Simulation summary

CCCCC* dissociation into CCC* and C2* on the Al/Sc-terminated Al$_3$Sc(111) surface by rev-vdW-DF2 (remark: not checked against measurements; the surface itself rearranges) -> reaction energy E$_{rxn}$, non-interacting separate adsorbates -0.21 eV
hydrogenated amorphous silicon carbonitride (a-SiCN:H, 21 at.% H, Si$_{46}$N$_{32}$C$_{26}$H$_{28}$ cell), reaction Si-C + HF → Si-F + H-C of one molecule with one Si-C bond, for a single site chosen for its low-energy transition state, bond length 2.03 Å, the Si under attack bound to 2 N and 2 C and the departing C to 4 Si, Si–C–Si angles to the bond 112°, 121° and 131° by PBE0-D3(BJ) on r2SCAN+rVV10 geometries (remark: barely checked against measurements; the glass is a bond-switching model; this glass's gap and easiest reactions may be those of defects; probably about 0.2 eV too low, to judge by coupled cluster on molecules) -> TS energy (relative to the isolated molecule and bare glass) 0.30 eV, ΔE‡ relative to the molecule's lowest minimum beside the bond 0.33 eV
a-SiO$_2$ with an OH site density of 4.1 sites/nm², reaction O-[C4H12NSi]* + Mo(NtBu)2(NMe2)2 → O-Mo(NtBu)2(NMe2)* + [C4H12NSi]NMe2 (Mo(NtBu)2(NMe2)2 = bis(tert-butylimido)bis(dimethylamido)molybdenum) at a full inhibitor layer of bis(dimethylamino)dimethylsilane (bound by SiMe2(NMe2)2 + H* → SiC4H12N* + C2H7N; 2.1 per nm²), cell footprint 1.45 nm² by optB88-vdW//r2SCAN+rVV10 (remark: not checked against measurements; one patch of a glass that a learned potential made; the slab has a lower form) -> energy of the adsorbed products relative to the separated reactants 0.20 eV, E(separated products) − E(separated reactants) 0.05 eV
C$_6$H$_6$/Ir(211) by rev-vdW-DF2 -> ZPE change on adsorption 0 eV, net adsorbate charge (Bader partitioning of the electron density) -0.07 e, adsorption-induced work function shift Δφ for a surface area of 1.09 nm² per adsorbate -0.99 eV, harmonic ν$_{max}$ of the adsorbate 3085 cm^-1
Σ3 (22-1)/(001)[1-10] asymmetric tilt grain boundary in rock-salt TiN by r²SCAN -> shortest N–N interatomic distance 2.86 Å, minimum N–Ti separation 1.97 Å, shortest Ti–Ti interatomic distance 2.87 Å
cyclo[C(CH(CH$_3$)$_2$)CH(O)CHC(CH$_2$)CHCH](ads) + O(ads) → cyclo[C(C(CH$_3$)$_2$)CH(O)CHC(CH$_2$)CHCH](ads) + OH(ads) on Ru(0001) by RPBE//rev-vdW-DF2 (remark: not checked against measurements) -> reaction energy E$_{rxn}$, non-interacting separate adsorbates 0.96 eV
clean Cu$_2$O(111), reaction HfCl4 → HfCl3* + Cl* (dissociative adsorption), cell cross-section 1.24 nm² parallel to the surface by r2SCAN+rVV10 (remark: the reference surface relaxed to a lower form) -> bond distance of the new Hf-O bond in the product state 1.92 Å, bond distance of the new Cl-Cu bond in the product state 2.07 Å
β-Si$_3$N$_4$(0001) with NH$_2$ and NH coverages of 6.0 and 6.0 nm⁻², band of the torsion of CH3 bonded to N (mixed with the rock of CH3 bonded to N; the higher in wavenumber of 2 such; 2 modes per cell) at the reacting site after the step N-H* + HfCp(NMe2)3 → N-Hf(C5H5)(NMe2)2* + HNMe2, cell covering 1.5 square nanometres by GGA-PBEsol (remark: not checked against measurements; the product may have lower forms; less sure, as it couples to atoms that were held; rough, from few k-points) -> IR intensity per cell summed over both in-plane directions 42 km/mol
the aqueous cleavage of the Si-N bond of Si(NHSiH3)2F-NHSiH3 (a cluster model of silicon nitride) by water (helped by F⁻), 3 further explicit waters, etchant at 1 mol/L, associative path by ωB97M-V/SMD//B3LYP-D4 (remark: this method missed its lab check) -> ΔE$_{el}$(separated reactants → reactant complex) -40.1 kJ mol⁻¹, electronic energy of TS1 (Si–O bond formation and H transfer) relative to the separated reactants -9.1 kJ mol⁻¹, electronic energy of intermediate 1 (adduct) referenced to the infinitely separated reactants -36.8 kJ mol⁻¹, ΔE(TS2, 2 H transfers) relative to separated reactants -5.1 kJ mol⁻¹, electronic energy of the second intermediate (adduct) relative to the isolated reactants -60.9 kJ mol⁻¹, third-step (Si–N bond scission) transition-state electronic energy relative to the reactants at infinite separation -55.4 kJ mol⁻¹
oxygen vacancy (V_O) in amorphous indium gallium zinc oxide with In:Ga:Zn = 5:1:6, E$_F$ = E$_{CBM}$, μ = ½E(O$_2$) by DD-PBE0 (remark: a learned potential made the glass; not checked against measurements; some of its traps are shallow in r2SCAN, and may ionise in a larger cell) -> site-to-site standard deviation of the formation energy in charge state 0 0.43 eV
reaction MoI* → Mo* + I* on Mo/N-terminated β-Mo2N(001) by rev-vdW-DF2 (remark: this method puts whole depositions too far uphill) -> reaction energy E$_{rxn}$, non-interacting separate adsorbates -0.14 eV
CH3C(CH2)N adsorbed on Ni/Si-terminated NiSi(111) by RPBE//rev-vdW-DF2 (remark: the same calculation in rev-vdW-DF2 missed its lab check) -> formation energy w.r.t. CH$_4$(g) + NH$_3$(g) + H$_2$(g) 3.13 eV
clean Rh(111) surface, Br atom (bonded to 3 Rh of the surface) of adsorbed atomic Br, adsorbed at an areal density of 1.01/nm² by RPBE ΔSCF on r2SCAN+rVV10 geometries (remark: not checked against measurements) -> Br 3d5/2 binding energy shift relative to Br bonded to H in gas-phase HBr (work function of the adsorbate-free surface added) -3.19 eV
gaseous SnFCl2, name: dichlorofluorotin by PBE0-D3(BJ)//ωB97X-D3(BJ) (remark: not checked against measurements) -> first vertical ionization energy 10.01 eV, adiabatic IP 9.07 eV, electron affinity at the fixed neutral geometry 3.28 eV, adiabatic EA 4.00 eV, vertical electron detachment energy of the anion 4.44 eV
amorphous form of InGaZnO$_4$, Zn atom (neighbours O at 1.86, 1.87 and 1.92 Å; nearest metal Zn at 3.08 Å; 2.21 Å from the defect) at an O vacancy (charge +2; the missing O was bonded to 1 In, 1 Ga and 1 Zn; nearest metals In at 2.1 Å, Zn at 2.2 Å, Ga at 2.4 Å, Zn at 2.9 Å and Zn at 3.0 Å) by LAK on r2SCAN geometries (remark: such values missed their lab check; a learned potential made the glass) -> QCC C_Q for Zn-67 58.3 MHz, electric field gradient asymmetry parameter 0.35
splitting of PdBr(g) into atomic palladium and atomic bromine by ωB97M-V//ωB97X-D3(BJ) (remark: not checked against measurements; includes a large, rough spin-orbit shift) -> ΔE$_{diss}$(0 K) 2.27 eV